Calculated properties

Compound & Space group & Method & Result \\
\hline
Ba$_4$AgGe$_3$ & Pmm2, orthorhombic & r²SCAN & minimum Ag–Ge interatomic distance 2.66 Å; shortest Ge–Ge distance 2.74 Å; minimum Ba–Ag interatomic distance 3.42 Å; minimum Ba–Ge interatomic distance 3.43 Å \\
BaSr$_2$CaNi & P4/mmm, tetragonal & r²SCAN & minimum Sr–Ni interatomic distance 3.00 Å; minimum Ba–Ni interatomic distance 3.03 Å; minimum Ba–Ca interatomic distance 4.25 Å \\
ScTi$_5$Ga$_6$ & C2/m, monoclinic & r²SCAN & shortest Ga–Ga distance 2.74 Å; minimum Ti–Ga interatomic distance 2.78 Å; minimum Sc–Ti interatomic distance 2.83 Å \\
LaNiPdGa & R3m & r²SCAN & minimum Ni–Ga interatomic distance 2.49 Å; minimum Pd–Ga interatomic distance 2.57 Å; minimum La–Ni interatomic distance 2.97 Å \\
Ba13Ca2 & P-1 & r²SCAN & minimum Ba–Ca interatomic distance 4.19 Å; shortest Ba–Ba distance 4.30 Å \\
Ca$_2$(O$_2$)Cl$_3$ & C2/m, monoclinic & r²SCAN & shortest O–O distance 1.34 Å; minimum Ca–O interatomic distance 2.33 Å; minimum Ca–Cl interatomic distance 2.73 Å \\
Au4GaSn & C2/m & r²SCAN & minimum Au–Ga interatomic distance 2.65 Å; minimum Au–Sn interatomic distance 2.78 Å \\
Fe$_2$Ni$_8$Cu & C2/m, monoclinic & r²SCAN & minimum Fe–Ni interatomic distance 2.44 Å; shortest Ni–Ni distance 2.44 Å; minimum Ni–Cu interatomic distance 2.48 Å \\
Tb$_4$Sb$_3$ & I$\bar{4}$3d, cubic & r2SCAN+rVV10 & minimum Tb–Sb interatomic distance 3.06 Å \\
LaMg$_{15}$ & P$\bar{6}$m2, hexagonal & r²SCAN & shortest Mg–Mg distance 3.11 Å; minimum La–Mg interatomic distance 3.28 Å \\
CrPaTaO$_6$ & C2/c, monoclinic & r2SCAN+U & minimum Ta–O interatomic distance 1.95 Å; minimum Cr–O interatomic distance 2.07 Å; minimum Pa–O interatomic distance 2.10 Å \\
BaCoGe & Cmme, orthorhombic & r2SCAN+rVV10 & minimum Co–Ge interatomic distance 2.37 Å; minimum Ba–Ge interatomic distance 3.31 Å \\
CsAg$_2$Ca$_2$F$_7$ & I4/mmm, tetragonal & r²SCAN & minimum Ca–F interatomic distance 2.21 Å; minimum Ag–F interatomic distance 2.35 Å; minimum Cs–F interatomic distance 3.24 Å \\
Fe$_2$AlB$_2$ MAB phase & - & r²SCAN & shortest B–B distance 1.74 Å; minimum Fe–B interatomic distance 2.13 Å; minimum Al–B interatomic distance 2.25 Å \\
PtS2 & P63mc & r2SCAN+rVV10 & minimum Pt–S interatomic distance 2.39 Å \\
TlRuV$_2$O$_8$ & C2/m, monoclinic & r²SCAN & minimum V–O interatomic distance 1.61 Å; minimum Ru–O interatomic distance 1.92 Å; minimum Tl–O interatomic distance 2.89 Å \\
La$_2$Pd$_9$Ga & Cmmm, orthorhombic & r²SCAN & minimum Pd–Ga interatomic distance 2.63 Å; shortest Pd–Pd distance 2.63 Å; minimum La–Pd interatomic distance 3.05 Å \\
Cs5SbO & Immm & r2SCAN+rVV10 & minimum Cs–O interatomic distance 2.71 Å; minimum Cs–Sb interatomic distance 4.01 Å \\
FeGeAsO & Pmc2$_1$, orthorhombic & r²SCAN & minimum Fe–O interatomic distance 2.01 Å; minimum Ge–O interatomic distance 2.08 Å; minimum Fe–As interatomic distance 2.40 Å \\
BaSr$_2$AlO & P4/mmm, tetragonal & r2SCAN+rVV10 & minimum Sr–O interatomic distance 2.57 Å; minimum Ba–O interatomic distance 2.74 Å; minimum Ba–Al interatomic distance 3.63 Å \\
SrZnOS & P212121 & r²SCAN & minimum Zn–O interatomic distance 1.94 Å; minimum Zn–S interatomic distance 2.33 Å; minimum Sr–O interatomic distance 2.44 Å \\
Rb$_6$OSI$_2$ & Fm$\bar{3}$m, cubic & r2SCAN+rVV10 & minimum Rb–O interatomic distance 2.72 Å; minimum Rb–S interatomic distance 3.12 Å; minimum Rb–I interatomic distance 4.14 Å \\
YAg$_2$Zn & Cmcm, orthorhombic & r²SCAN & minimum Ag–Zn interatomic distance 2.57 Å; minimum Y–Ag interatomic distance 3.16 Å \\
Rb$_2$KAlP$_2$ & Ibam, orthorhombic & r2SCAN+rVV10 & minimum Al–P interatomic distance 2.45 Å; minimum K–P interatomic distance 3.18 Å; minimum Rb–P interatomic distance 3.33 Å \\
YSc$_7$ & Fm$\bar{3}$m, cubic & r²SCAN & shortest Sc–Sc distance 3.34 Å; minimum Y–Sc interatomic distance 3.34 Å \\
CuCrVS$_4$ & Imma, orthorhombic & r²SCAN & minimum Cu–S interatomic distance 2.24 Å; minimum Cr–S interatomic distance 2.39 Å; minimum V–S interatomic distance 2.40 Å \\
Ca$_2$CoScO$_6$ & P2$_1$/c, monoclinic & r2SCAN+U & minimum Co–O interatomic distance 1.85 Å; minimum Sc–O interatomic distance 2.05 Å; minimum Ca–O interatomic distance 2.34 Å \\
Rb$_2$YNpSe$_4$ & P2/m, monoclinic & r2SCAN+rVV10 & minimum Y–Se interatomic distance 2.89 Å; minimum Np–Se interatomic distance 2.95 Å; minimum Rb–Se interatomic distance 3.40 Å \\
Fe$_9$Ga$_7$O$_{24}$ & P1, triclinic & r2SCAN+U & minimum Ga–O interatomic distance 1.82 Å; minimum Fe–O interatomic distance 1.88 Å \\
Ca6YSe8 & Fm-3m & r2SCAN+rVV10 & minimum Y–Se interatomic distance 2.86 Å; minimum Ca–Se interatomic distance 2.94 Å \\
LiV(SO$_4$)$_2$ & P1, triclinic & r2SCAN+U & minimum S–O interatomic distance 1.43 Å; minimum Li–O interatomic distance 1.90 Å; minimum V–O interatomic distance 1.94 Å \\
Gd$_2$Re$_3$B$_6$ & C2/c, monoclinic & r²SCAN & shortest B–B distance 1.79 Å; minimum Re–B interatomic distance 2.11 Å; minimum Gd–B interatomic distance 2.69 Å \\